With GGA-PBEsol, we obtain for TaRu$_{3}$ (space group Pm-3m) a near-Fermi-level density of states (DOS, window half-width ≈ 0.4 eV) of 1.086 states/eV per atom.
Calculations on CaMgH$_{4}$(100) (space group P2$_{1}$/m) (11.5 Å film) with HSE06@PBE yield a theoretical direct gap E$_{g}$,dir of 4.191 eV.
With r²SCAN, we obtain for a (010) film of NiGe (about 10 Å thick, with Pt for the outermost Ni) a workfunction of 4.99 eV.
With RPBE, we obtain for Be$_{3}$ZnSTeSe$_{2}$ (space group Cm) an electron band mass of 0.29 m0.
With GGA-PBEsol, we obtain for HfSiO$_{4}$ (hafnium orthosilicate) (space group Cmmm) a static ε$_{r}$ of 21.7. As measured, HfSiO4 (amorphous) has a static permittivity of 15.
With GGA-PBEsol, we obtain for a (001) surface slab of W (tungsten) (about 14 Å thick, with Au for the outermost W) a near-Fermi-level density of states (DOS, window half-width ≈ 0.2 eV) of 0.695 states/eV per atom.
Calculations on Nb$_\text{Ti}$ in rutile titania (space group P4$_{2}$/mnm) (1 in 8) with PET-OMat-S (machine-learned potential) yield an energy of substitution of 1.50 eV.
Calculations on neutral K$_\text{i}$ in ordered KTa$_{0.5}$Nb$_{0.5}$O$_{3}$ (space group P4/mmm) (30-atom cell, from the pure elements) with GGA-PBEsol (remark: doubtful: it includes the strain energy of another functional's geometry) yield a ΔE$_{f}$ of 4.30 eV.
Calculations on the (001) surface of anatase-type ZrO2 (space group I41/amd) (8.0 Å film) with optB88-vdW yield a γ$_{surf}$ of 1.35 J m⁻². As measured, ZrO2 (amorphous) has a mean surface energy of 0.7 J/m² (surface enthalpy, derived from experimental data).
With GGA-PBEsol, we obtain for CuPt-ordered GaP$_{0.5}$As$_{0.5}$(11-20) (3.9 Å film) an EA of 3.76 eV.
With r²SCAN, we obtain for Cl$_\text{O}$ (site 2 of 4) in ordered Ba$_{0.5}$Sr$_{0.5}$RuO$_{3}$ (space group Amm2) (1 in 18) (remark: doubtful) a cell spin magnetic moment of 8.977 μ_B.
Calculations on neutral V$_\text{S}$ in a sheet of MoSSe (36-atom cell) with GGA-PBE (remark: doubtful) yield an ionisation energy of 5.04 eV.